1. AgF4Mg (space group P2_1/c), (001) face, 10.8 Å thick: PBEsol work function Φ 7.00 eV